Relaxed structures from a DFT study of Be on C's site next to interstitial C in C (Fd-3m)

They can include metastable forms and reference structures, such as a clean host or a free molecule. Learned potentials proposed many of the starting structures, and made any amorphous part.

A periodic cell (BeC256, charge -2), relaxed in DD-r2SCAN (17.3% exact exchange):
257
Lattice="-7.0916 7.0916 7.0916 7.0916 -7.0916 7.0916 7.0916 7.0916 -7.0916" pbc="T T T"
C 7.088 5.313 -5.312
C 5.314 7.064 -5.303
C 6.205 4.428 -4.424
C 4.433 6.192 -4.42
C 7.965 6.216 -4.431
C 6.198 7.977 -4.437
C 5.317 8.865 -3.551
C 3.548 3.544 -3.539
C 7.091 3.545 -3.541
C 5.318 5.314 -3.537
C 3.551 7.093 -3.542
C 2.667 2.655 -2.656
C 6.205 2.658 -2.655
C 4.434 4.432 -2.653
C 7.973 4.437 -2.658
C 2.67 6.217 -2.655
C 6.202 6.209 -2.656
C 4.435 7.982 -2.659
C 2.668 9.754 -2.663
C 9.749 2.647 -2.642
C 1.786 3.547 -1.767
C 5.32 3.545 -1.772
C 8.863 3.542 -1.776
C 3.551 5.325 -1.768
C 7.09 5.322 -1.772
C 1.8 7.125 -1.769
C 5.319 7.096 -1.769
C 3.556 8.874 -1.77
C 1.78 10.637 -1.775
C 11.464 2.408 -0.891
C 0.92 2.636 -0.876
C 4.435 2.661 -0.889
C 7.974 2.654 -0.885
C 2.667 4.437 -0.884
C 6.205 4.431 -0.889
C 4.436 6.21 -0.881
C 0.927 6.26 -0.89
C 2.676 7.997 -0.883
C 0.89 9.756 -0.888
C 0.9 13.273 -0.885
C 10.671 3.511 -0.059
C 3.551 0.002 -0.002
C 12.399 1.677 0.025
C 1.792 1.771 0.013
C 5.319 1.779 -0.006
C 8.844 1.751 0.006
C 3.55 3.549 0
C 7.093 3.545 -0.004
C 1.781 5.334 -0.004
C 5.323 5.315 -0.004
C 0.012 7.12 0.003
C 3.555 7.103 0.011
C 1.775 8.878 0
C 0.002 10.637 0.002
C 1.778 12.402 0.002
C 0.009 14.148 0.008
C 2.657 -0.882 0.885
C 6.198 -0.886 0.893
C 11.52 0.833 0.911
C 0.888 0.88 0.885
C 4.434 0.901 0.877
C 7.966 0.882 0.895
C 9.759 2.645 0.866
C 2.666 2.661 0.889
C 6.206 2.663 0.883
C 0.877 4.437 0.865
C 4.434 4.433 0.885
C 7.984 4.428 0.879
C -0.884 6.244 0.899
C 2.664 6.211 0.891
C 6.203 6.194 0.88
C 0.892 7.992 0.891
C 4.439 7.987 0.907
C -0.885 9.754 0.892
C 2.652 9.754 0.887
C 0.887 11.521 0.891
C -0.886 13.274 0.897
C 3.54 -1.754 1.771
C 7.081 -1.78 1.797
C 10.634 -1.786 1.785
C 1.768 0.006 1.773
C 5.314 0.029 1.757
C 8.859 -0.006 1.779
C -0.008 1.773 1.755
C 3.547 1.784 1.771
C 7.089 1.778 1.772
C 10.64 1.759 1.767
C 1.765 3.549 1.761
C 5.32 3.548 1.77
C 8.877 3.539 1.758
C -0.004 5.325 1.764
C 3.548 5.318 1.773
C 7.1 5.31 1.768
C -1.769 7.11 1.781
C 1.776 7.098 1.778
C 5.339 7.082 1.778
C 0.003 8.871 1.779
C 3.541 8.892 1.788
C -1.774 10.633 1.782
C 1.769 10.646 1.78
C 4.424 -0.83 2.628
C 0.875 2.663 2.647
C 11.526 2.654 2.647
C -0.889 4.429 2.645
C 6.178 -2.662 2.695
C 9.751 -2.663 2.669
C 2.635 -2.63 2.672
C 7.976 -0.883 2.668
C 2.651 0.905 2.654
C 6.205 0.906 2.653
C 9.752 0.884 2.659
C 4.432 2.667 2.657
C 7.985 2.661 2.652
C 2.65 4.43 2.653
C 6.209 4.429 2.656
C 0.883 6.203 2.657
C 4.431 6.197 2.663
C 7.999 6.18 2.66
C -0.886 7.985 2.666
C 2.662 7.976 2.67
C -2.658 9.75 2.667
C 0.888 9.753 2.667
C 1.75 -1.746 3.547
C 5.293 -1.681 3.508
C -0.011 0.01 3.544
C 3.53 0.036 3.538
C 7.097 0.03 3.541
C 1.76 1.785 3.539
C 5.318 1.787 3.543
C 8.872 1.78 3.542
C -3.537 3.54 3.536
C -0.011 3.542 3.538
C 3.539 3.547 3.542
C 7.098 3.546 3.54
C -1.772 5.313 3.537
C 1.754 5.3 3.545
C 5.319 5.311 3.545
C -3.536 7.081 3.541
C -0.004 7.089 3.546
C 7.117 7.059 3.535
C 7.102 -3.563 3.603
C 3.531 -3.495 3.554
C 8.874 -1.765 3.555
C 3.522 7.05 3.562
Be 5.277 8.844 3.578
C -1.771 8.866 3.551
C 1.774 8.862 3.553
C 7.999 -2.635 4.445
C 4.338 -2.434 4.392
C 2.609 -0.822 4.432
C 6.217 -0.828 4.419
C 0.866 0.908 4.432
C 4.427 0.911 4.428
C 7.989 0.906 4.43
C -0.895 2.661 4.43
C 2.65 2.666 4.429
C 6.208 2.666 4.429
C -2.652 4.425 4.428
C 0.87 4.421 4.429
C 4.428 4.427 4.432
C 7.987 4.425 4.428
C -4.407 6.179 4.43
C -0.89 6.199 4.429
C 2.628 6.167 4.429
C 6.207 6.188 4.431
C -2.655 7.974 4.431
C 0.879 7.967 4.436
C 4.334 7.86 4.499
C 5.289 -4.259 5.187
C 5.311 -2.962 5.247
C 3.477 -1.666 5.306
C 7.155 -1.677 5.319
C 1.744 0.037 5.315
C 5.318 0.036 5.316
C -0.013 1.782 5.32
C 3.54 1.786 5.316
C 7.096 1.787 5.317
C -1.774 3.543 5.32
C 1.761 3.543 5.321
C 5.317 3.546 5.318
C -3.532 5.307 5.315
C -0.016 5.303 5.321
C 3.533 5.299 5.324
C 7.096 5.307 5.316
C 1.734 7.048 5.327
C 5.298 7.045 5.331
C -5.28 7.051 5.317
C -1.773 7.089 5.316
C 3.45 8.722 5.349
C -3.54 8.861 5.319
C -0.003 8.859 5.32
C 2.666 -2.655 6.18
C 6.256 -2.48 6.187
C 0.883 -0.879 6.203
C 4.417 -0.832 6.208
C -0.889 0.891 6.212
C 2.651 0.907 6.204
C 6.209 0.908 6.206
C -2.655 2.662 6.212
C 0.877 2.662 6.211
C 4.429 2.665 6.207
C -4.424 4.427 6.206
C -0.895 4.427 6.21
C 2.648 4.421 6.211
C 6.206 4.424 6.208
C -2.654 6.205 6.202
C 0.861 6.18 6.21
C 4.429 6.166 6.224
C 2.587 7.912 6.227
C 6.228 7.911 6.218
C -4.419 7.968 6.206
C -0.889 7.975 6.206
C 7.07 -3.536 7.043
C 1.78 -1.775 7.084
C 5.335 -1.703 7.103
C 0 0 7.094
C 3.541 0.027 7.094
C -1.773 1.776 7.107
C 1.772 1.778 7.091
C 5.32 1.784 7.095
C -3.543 3.549 7.096
C -0.011 3.541 7.105
C 3.54 3.541 7.099
C -1.778 5.325 7.09
C 1.758 5.303 7.103
C 5.314 5.296 7.105
C -0.01 7.082 7.098
C 3.526 7.051 7.106
C 6.185 -4.44 7.944
C 4.455 -2.668 7.937
C 2.665 -0.886 7.97
C 0.897 0.89 7.973
C 4.432 0.901 7.983
C -0.892 2.659 7.999
C 2.656 2.659 7.985
C 0.875 4.423 7.995
C 4.43 4.42 7.989
C -2.657 4.451 7.974
C 2.649 6.184 7.991
C 5.32 -3.551 8.841
C 3.557 -1.783 8.841
C 1.78 -0.007 8.862
C 0.008 1.753 8.873
C 3.547 1.775 8.87
C 1.769 3.538 8.879
C -1.797 3.563 8.874
C 2.675 -2.671 9.737
C 4.44 -0.891 9.741
C -0.822 0.823 9.718
C -2.716 2.744 9.725
C 2.669 0.879 9.751
C 0.892 2.65 9.766
C 1.793 -1.792 10.628
C 1.788 1.755 10.645
C 0.948 0.817 11.532
C -0.651 2.525 11.619
C 0.123 1.661 12.444

A periodic cell (BeC256, charge -2), relaxed in r2SCAN:
257
Lattice="-7.1201 7.1201 7.1201 7.1201 -7.1201 7.1201 7.1201 7.1201 -7.1201" pbc="T T T"
C 7.116 5.335 -5.334
C 5.335 7.094 -5.326
C 6.222 8.01 -4.456
C 6.229 4.446 -4.442
C 4.45 6.218 -4.439
C 7.996 6.241 -4.448
C 3.563 3.558 -3.553
C 7.119 3.56 -3.555
C 5.339 5.336 -3.551
C 3.565 7.121 -3.557
C 5.338 8.901 -3.566
C 6.229 2.669 -2.666
C 9.783 2.657 -2.654
C 4.453 4.45 -2.664
C 8.004 4.455 -2.668
C 2.682 6.243 -2.666
C 6.227 6.235 -2.667
C 4.453 8.015 -2.67
C 2.679 9.793 -2.674
C 1.796 3.561 -1.774
C 5.342 3.56 -1.778
C 8.896 3.556 -1.783
C 3.566 5.347 -1.775
C 7.117 5.344 -1.779
C 5.34 7.126 -1.775
C 1.809 7.155 -1.776
C 3.571 8.91 -1.777
C 1.787 10.68 -1.782
C 11.508 2.412 -0.905
C 0.927 2.645 -0.88
C 4.454 2.672 -0.892
C 8.005 2.665 -0.889
C 2.679 4.456 -0.887
C 6.23 4.451 -0.891
C 4.454 6.237 -0.884
C 0.933 6.287 -0.895
C 2.687 8.031 -0.886
C 0.893 9.795 -0.891
C 0.905 13.325 -0.888
C 3.566 0.002 -0.001
C 12.447 1.684 0.02
C 1.8 1.777 0.013
C 5.34 1.786 -0.005
C 8.878 1.757 0.006
C 3.565 3.564 0.001
C 7.121 3.559 -0.003
C 5.344 5.339 -0.001
C 1.789 5.356 -0.005
C 0.013 7.148 0.002
C 3.57 7.133 0.012
C 1.782 8.914 0
C 0.001 10.68 0.002
C 1.786 12.451 0.002
C 0.009 14.204 0.008
C 2.668 -0.885 0.889
C 6.222 -0.89 0.898
C 11.566 0.838 0.912
C 0.892 0.883 0.888
C 4.452 0.905 0.881
C 7.997 0.885 0.899
C 2.677 2.672 0.892
C 6.23 2.674 0.887
C 9.797 2.655 0.867
C 8.016 4.447 0.882
C 0.881 4.456 0.867
C 4.452 4.452 0.889
C 2.676 6.237 0.894
C 6.229 6.223 0.887
C -0.887 6.267 0.899
C 0.895 8.024 0.894
C 4.457 8.022 0.913
C -0.889 9.793 0.895
C 2.662 9.794 0.891
C 0.89 11.568 0.895
C -0.89 13.327 0.9
C 3.553 -1.76 1.779
C 7.109 -1.788 1.806
C 1.775 0.006 1.78
C 5.334 0.028 1.765
C 8.894 -0.007 1.786
C -0.008 1.781 1.76
C 3.561 1.792 1.778
C 7.117 1.785 1.779
C 10.682 1.766 1.773
C 1.772 3.564 1.767
C 5.341 3.563 1.778
C 8.912 3.553 1.764
C -0.004 5.347 1.769
C 3.562 5.341 1.781
C 7.128 5.332 1.776
C -1.775 7.137 1.786
C 1.782 7.126 1.785
C 5.36 7.117 1.793
C 0.003 8.907 1.786
C 3.554 8.929 1.796
C -1.781 10.676 1.789
C 1.775 10.689 1.787
C 4.441 -0.833 2.64
C 6.201 -2.674 2.709
C 9.791 -2.673 2.68
C 2.644 -2.64 2.683
C 8.008 -0.887 2.679
C 2.661 0.909 2.666
C 6.23 0.91 2.664
C 9.791 0.888 2.669
C 0.878 2.674 2.656
C 4.449 2.678 2.668
C 8.017 2.672 2.662
C 11.572 2.665 2.656
C -0.892 4.447 2.654
C 2.661 4.448 2.664
C 6.234 4.447 2.667
C 0.886 6.227 2.667
C 4.449 6.223 2.675
C 8.031 6.206 2.671
C -0.89 8.017 2.676
C 2.671 8.009 2.681
C -2.668 9.789 2.677
C 0.89 9.792 2.677
C 5.31 -1.69 3.525
C 7.133 -3.577 3.62
C 3.542 -3.508 3.568
C 1.756 -1.752 3.561
C 8.91 -1.772 3.569
C -0.011 0.011 3.558
C 3.543 0.036 3.552
C 7.125 0.029 3.555
C 1.766 1.793 3.553
C 5.339 1.794 3.557
C 8.908 1.787 3.556
C -0.011 3.556 3.551
C 3.553 3.562 3.556
C 7.126 3.56 3.555
C -1.779 5.334 3.55
C 1.76 5.321 3.559
C 5.341 5.333 3.559
C -3.549 7.108 3.555
C -0.005 7.117 3.559
C 3.535 7.078 3.577
C 7.148 7.088 3.552
C -1.778 8.901 3.565
C 1.779 8.897 3.567
Be 5.286 8.892 3.605
C 4.352 -2.447 4.417
C 6.242 -0.831 4.437
C 4.444 0.914 4.446
C 8.022 0.91 4.448
C -0.898 2.671 4.447
C 2.66 2.677 4.447
C 6.233 2.677 4.447
C -2.662 4.442 4.445
C 0.873 4.438 4.446
C 4.445 4.444 4.45
C 8.02 4.442 4.445
C -4.423 6.203 4.448
C -0.894 6.223 4.447
C 2.637 6.191 4.447
C 6.232 6.212 4.449
C -2.664 8.005 4.448
C 8.034 -2.646 4.463
C 2.618 -0.824 4.451
C 0.868 0.912 4.45
C 4.349 7.89 4.517
C 0.88 7.998 4.454
C -4.44 9.785 4.454
C 5.318 -4.284 5.199
C 5.339 -2.982 5.256
C 3.488 -1.673 5.327
C 7.186 -1.683 5.341
C 1.75 0.038 5.336
C 5.34 0.037 5.337
C -0.014 1.79 5.342
C 3.553 1.793 5.338
C 7.125 1.794 5.338
C -1.781 3.557 5.341
C 1.767 3.557 5.342
C 5.339 3.56 5.339
C -3.546 5.327 5.336
C -0.017 5.324 5.343
C 3.547 5.32 5.345
C 7.125 5.328 5.338
C -5.299 7.077 5.338
C -1.78 7.117 5.337
C 1.738 7.075 5.349
C -3.552 8.896 5.341
C -0.004 8.894 5.342
C 5.319 7.072 5.352
C 3.459 8.753 5.37
C 2.675 -2.665 6.204
C 6.28 -2.494 6.198
C 0.885 -0.882 6.228
C 4.434 -0.836 6.231
C -0.893 0.895 6.238
C 2.661 0.911 6.229
C 6.234 0.911 6.23
C -2.665 2.674 6.237
C 0.88 2.673 6.236
C 4.447 2.675 6.231
C -4.442 4.445 6.231
C -0.899 4.444 6.235
C 2.658 4.438 6.236
C 6.231 4.442 6.233
C -2.665 6.229 6.227
C 0.863 6.204 6.235
C 4.446 6.191 6.249
C 6.255 7.94 6.243
C -4.434 7.999 6.231
C -0.893 8.006 6.231
C 2.594 7.943 6.251
C 3.595 -3.596 7.056
C 7.1 -3.55 7.068
C 1.786 -1.783 7.113
C 5.358 -1.714 7.126
C 0 0.001 7.124
C 3.556 0.026 7.121
C -1.779 1.784 7.137
C 1.779 1.785 7.121
C 5.341 1.791 7.123
C -3.558 3.564 7.125
C -0.011 3.555 7.135
C 3.555 3.555 7.127
C -1.785 5.346 7.119
C 1.764 5.323 7.132
C 5.335 5.317 7.133
C -0.011 7.11 7.127
C 3.538 7.079 7.135
C 6.21 -4.457 7.972
C 4.474 -2.681 7.964
C 2.676 -0.89 8.002
C 0.9 0.894 8.006
C 4.45 0.904 8.015
C -0.896 2.67 8.033
C 2.667 2.67 8.017
C 0.878 4.44 8.028
C 4.448 4.437 8.021
C -2.669 4.469 8.007
C 2.659 6.208 8.023
C 5.341 -3.566 8.873
C 3.572 -1.791 8.874
C 1.788 -0.007 8.898
C 0.01 1.762 8.912
C 3.563 1.782 8.905
C -1.805 3.578 8.912
C 1.778 3.553 8.915
C 3.556 5.327 8.912
C 2.686 -2.682 9.775
C 4.458 -0.896 9.778
C -0.823 0.837 9.77
C 2.681 0.882 9.789
C 0.899 2.661 9.806
C -2.73 2.756 9.766
C 3.569 -3.566 10.669
C 1.801 -1.799 10.67
C 1.798 1.761 10.687
C 0.957 0.818 11.58
C -0.642 2.541 11.684
C 0.131 1.661 12.497

A periodic cell (BeC256, charge -2), relaxed in HSEsol:
257
Lattice="-7.0689 7.0689 7.0689 7.0689 -7.0689 7.0689 7.0689 7.0689 -7.0689" pbc="T T T"
C 7.066 5.296 -5.295
C 5.298 7.042 -5.288
C 6.185 4.414 -4.41
C 4.418 6.173 -4.407
C 7.938 6.196 -4.417
C 6.177 7.953 -4.424
C 3.537 3.533 -3.527
C 7.068 3.534 -3.529
C 5.301 5.297 -3.526
C 3.54 7.071 -3.532
C 5.299 8.837 -3.541
C 4.421 7.957 -2.651
C 2.66 9.723 -2.655
C 6.185 2.65 -2.647
C 9.714 2.638 -2.634
C 4.42 4.418 -2.644
C 7.946 4.423 -2.649
C 2.662 6.198 -2.647
C 6.182 6.19 -2.648
C 1.783 3.535 -1.762
C 5.303 3.535 -1.766
C 8.832 3.531 -1.77
C 3.541 5.309 -1.762
C 7.066 5.306 -1.766
C 1.797 7.104 -1.764
C 5.302 7.074 -1.762
C 3.546 8.846 -1.764
C 1.775 10.603 -1.769
C 11.417 2.397 -0.892
C 0.921 2.627 -0.873
C 7.947 2.646 -0.882
C 4.421 2.653 -0.886
C 2.659 4.424 -0.881
C 6.185 4.419 -0.885
C 0.928 6.243 -0.887
C 4.422 6.192 -0.877
C 2.669 7.973 -0.879
C 0.887 9.725 -0.885
C 0.899 13.23 -0.882
C 10.638 3.498 -0.064
C 3.541 0.001 -0.001
C 8.813 1.745 0.007
C 12.358 1.673 0.021
C 1.788 1.764 0.013
C 5.302 1.773 -0.005
C 3.539 3.538 0
C 7.069 3.534 -0.003
C 1.776 5.318 -0.005
C 5.305 5.3 -0.002
C 0.013 7.096 0.002
C 3.544 7.082 0.012
C 1.769 8.85 0
C 0.001 10.603 0.002
C 1.773 12.361 0.002
C 0.01 14.101 0.009
C 2.649 -0.879 0.882
C 6.177 -0.884 0.892
C 11.482 0.831 0.906
C 0.885 0.877 0.882
C 4.42 0.898 0.874
C 7.939 0.878 0.893
C 9.727 2.637 0.861
C 2.658 2.653 0.886
C 6.185 2.655 0.88
C 0.874 4.423 0.86
C 4.42 4.42 0.883
C 7.958 4.415 0.876
C -0.881 6.222 0.893
C 2.656 6.192 0.888
C 6.184 6.178 0.881
C 0.889 7.966 0.888
C 4.425 7.964 0.907
C -0.882 9.723 0.888
C 2.643 9.724 0.885
C 0.883 11.484 0.889
C -0.883 13.232 0.894
C -0.008 1.768 1.747
C 7.058 -1.775 1.793
C 3.528 -1.748 1.767
C 1.763 0.006 1.768
C 5.297 0.029 1.752
C 8.83 -0.006 1.773
C 3.536 1.779 1.766
C 7.066 1.773 1.766
C 10.605 1.754 1.76
C 1.759 3.538 1.754
C 5.303 3.538 1.765
C 8.848 3.527 1.751
C -0.004 5.308 1.756
C 3.536 5.302 1.768
C 7.077 5.294 1.764
C -1.763 7.086 1.773
C 1.769 7.075 1.771
C 5.32 7.065 1.779
C 0.003 8.843 1.773
C 3.528 8.864 1.783
C -1.768 10.599 1.776
C 1.763 10.612 1.774
C 4.409 -0.827 2.62
C 2.642 0.902 2.646
C 6.185 0.903 2.645
C 11.489 2.646 2.636
C 0.872 2.655 2.637
C 4.417 2.658 2.649
C 7.96 2.653 2.643
C -0.886 4.415 2.634
C 2.642 4.416 2.644
C 6.189 4.416 2.648
C 0.879 6.182 2.647
C 6.157 -2.655 2.69
C 9.721 -2.654 2.661
C 2.624 -2.621 2.664
C 7.95 -0.88 2.66
C 9.72 0.881 2.65
C 4.417 6.178 2.655
C 7.974 6.161 2.652
C -0.884 7.959 2.656
C 2.652 7.951 2.661
C -2.649 9.719 2.658
C 0.884 9.721 2.658
C 3.515 -3.482 3.545
C 8.847 -1.758 3.543
C 1.743 -1.739 3.536
C 5.272 -1.679 3.5
C -0.011 0.011 3.533
C 3.518 0.035 3.527
C 7.074 0.029 3.529
C 1.753 1.78 3.528
C 5.301 1.781 3.532
C 8.844 1.774 3.531
C -3.525 3.529 3.524
C -0.011 3.53 3.525
C 3.528 3.536 3.531
C 7.075 3.535 3.529
C -1.766 5.295 3.524
C 1.747 5.282 3.533
C 5.302 5.295 3.534
C 3.508 7.026 3.549
C 7.097 7.037 3.528
C -3.524 7.057 3.529
C -0.005 7.065 3.533
C -1.765 8.837 3.539
C 1.766 8.833 3.541
C 7.081 -3.55 3.591
Be 5.251 8.828 3.578
C 7.976 -2.626 4.431
C 4.315 -2.43 4.381
C 2.598 -0.818 4.418
C 6.197 -0.828 4.406
C 0.862 0.906 4.418
C 4.412 0.907 4.414
C 7.964 0.903 4.416
C -0.892 2.652 4.415
C 2.641 2.658 4.415
C 6.188 2.657 4.415
C -2.643 4.41 4.413
C 0.867 4.406 4.414
C 4.413 4.413 4.417
C 7.962 4.411 4.413
C 2.618 6.147 4.415
C -4.391 6.158 4.415
C -0.887 6.178 4.414
C 6.188 6.169 4.417
C -2.646 7.948 4.416
C 0.874 7.941 4.421
C -4.409 9.715 4.422
C 4.316 7.833 4.487
C 5.276 -4.257 5.165
C 5.308 -2.959 5.21
C 3.462 -1.662 5.292
C 7.137 -1.67 5.301
C 1.737 0.038 5.299
C 5.301 0.034 5.298
C -0.014 1.777 5.304
C 3.528 1.78 5.299
C 7.074 1.781 5.299
C -1.769 3.532 5.303
C 1.754 3.531 5.303
C 5.3 3.534 5.301
C -3.519 5.288 5.299
C -0.017 5.285 5.304
C 3.522 5.283 5.306
C 7.074 5.289 5.3
C -5.26 7.025 5.301
C 1.725 7.024 5.309
C 5.282 7.023 5.314
C -1.767 7.066 5.299
C 3.43 8.692 5.33
C -3.527 8.832 5.302
C -0.004 8.831 5.303
C 2.656 -2.646 6.16
C 6.241 -2.477 6.157
C 0.879 -0.876 6.184
C 4.403 -0.833 6.186
C -0.887 0.889 6.193
C 2.642 0.904 6.184
C 6.189 0.904 6.185
C -2.646 2.654 6.192
C 0.873 2.654 6.192
C 4.415 2.656 6.186
C -4.409 4.413 6.186
C -0.892 4.412 6.19
C 2.639 4.407 6.192
C 6.186 4.41 6.188
C 4.414 6.147 6.204
C -2.646 6.185 6.182
C 0.857 6.158 6.19
C -4.403 7.942 6.187
C -0.887 7.949 6.186
C 2.574 7.884 6.208
C 6.209 7.885 6.197
C 7.048 -3.524 7.017
C 1.773 -1.77 7.062
C 5.319 -1.704 7.074
C 0 0.001 7.073
C 3.53 0.025 7.071
C -1.767 1.771 7.086
C 1.766 1.773 7.069
C 5.302 1.777 7.071
C -3.532 3.538 7.075
C -0.011 3.53 7.084
C 3.529 3.53 7.075
C -1.772 5.308 7.068
C 1.751 5.285 7.08
C 5.297 5.279 7.082
C 3.513 7.029 7.083
C -0.01 7.059 7.076
C 6.165 -4.425 7.914
C 4.442 -2.662 7.906
C 2.657 -0.883 7.944
C 0.894 0.888 7.949
C -2.649 4.437 7.95
C 4.418 0.897 7.957
C -0.889 2.651 7.976
C 2.648 2.651 7.959
C 0.872 4.409 7.97
C 4.416 4.406 7.963
C 2.639 6.164 7.965
C 5.303 -3.54 8.81
C 3.546 -1.778 8.81
C 1.775 -0.007 8.834
C 0.01 1.751 8.847
C 3.537 1.769 8.841
C -1.79 3.553 8.847
C 3.531 5.289 8.847
C 1.765 3.528 8.851
C 2.667 -2.663 9.704
C 4.426 -0.89 9.707
C -0.815 0.829 9.699
C 2.661 0.876 9.719
C 0.892 2.643 9.735
C -2.712 2.738 9.695
C 1.788 -1.787 10.593
C 1.784 1.749 10.61
C 0.95 0.811 11.495
C -0.634 2.529 11.604
C 0.132 1.647 12.41
